DFT results

1. Rh7Al (Fm-3m): PET-OMat-S (machine-learned potential) longitudinal wave speed c_L in a polycrystal 5.931 km s⁻¹, polycrystalline transverse sound velocity 3.319 km s⁻¹, θ_D^el 456.8 K
2. La₂FeTe (R3̄m): r2SCAN longitudinal wave speed c_L in a polycrystal 3.182 km s⁻¹, polycrystalline transverse sound velocity 1.522 km s⁻¹, θ_D^el 161.1 K
3. Tl2SnF6 (Fm-3m): SevenNet-l3i5 (machine-learned potential) longitudinal wave speed c_L in a polycrystal 1.847 km s⁻¹, polycrystalline transverse sound velocity 0.874 km s⁻¹, θ_D^el 108.7 K
4. W₂CrMn (Fm3̄m), keeping the Nb₂CrMn lattice: SevenNet-l3i5 (machine-learned potential) longitudinal wave speed c_L in a polycrystal 3.754 km s⁻¹, polycrystalline transverse sound velocity 1.868 km s⁻¹, θ_D^el 254.5 K
5. ScNi4Co (F-43m): SevenNet-l3i5 (machine-learned potential) longitudinal wave speed c_L in a polycrystal 6.109 km s⁻¹, polycrystalline transverse sound velocity 3.224 km s⁻¹, θ_D^el 462.6 K
6. Pd₂Ge (I4/mmm): r2SCAN longitudinal wave speed c_L in a polycrystal 4.582 km s⁻¹, polycrystalline transverse sound velocity 1.940 km s⁻¹, θ_D^el 256.6 K
7. Sc₂RuIr (Fm3̄m): MACE-MPA-0 (machine-learned potential) longitudinal wave speed c_L in a polycrystal 5.326 km s⁻¹, polycrystalline transverse sound velocity 2.922 km s⁻¹, θ_D^el 380.2 K
8. HfZrAg (I4mm): r2SCAN longitudinal wave speed c_L in a polycrystal 4.245 km s⁻¹, polycrystalline transverse sound velocity 2.225 km s⁻¹, θ_D^el 269.4 K
9. Lu₅TiZn₆ (Immm): r2SCAN longitudinal wave speed c_L in a polycrystal 3.792 km s⁻¹, polycrystalline transverse sound velocity 2.144 km s⁻¹, θ_D^el 262.4 K
10. MnFe₈Pt₃ (P2/m): r2SCAN (remark: not the ground state; doubtful: it relaxed to a cell whose proportions differ from the given one's by over 8%) longitudinal wave speed c_L in a polycrystal 4.632 km s⁻¹, polycrystalline transverse sound velocity 2.103 km s⁻¹, θ_D^el 298.1 K
11. LiPd₂ (Fd3̄m): SevenNet-0 (machine-learned potential) longitudinal wave speed c_L in a polycrystal 4.802 km s⁻¹, polycrystalline transverse sound velocity 2.187 km s⁻¹, θ_D^el 283.9 K
12. ZrMnRhGe (F-43m), on the lattice of TiMnRhGe: PET-OMat-S+D3(BJ) (machine-learned potential) longitudinal wave speed c_L in a polycrystal 6.992 km s⁻¹, polycrystalline transverse sound velocity 3.532 km s⁻¹, θ_D^el 502.3 K